[LDA] S2Sc3Se (Immm, orthorhombic), compare: mixture: calculated E_g (LDA) = 0.00 eV
[LDA] AlB2-type TaB2 (P6/mmm), compare: mixture: calculated E_g (LDA) = 0.00 eV [expt.: band gap = 0 eV (metallic, no gap)]
[LDA] Pd5Ga3 (Pbam), compare: mixture: calculated E_g (LDA) = 0.00 eV
[LDA] As7K2Ni12 (P-6, hexagonal), compare: mixture: calculated E_g (LDA) = 0.00 eV
[LDA] KRu4O8 (I4/m), compare: elements: calculated E_g (LDA) = 0.00 eV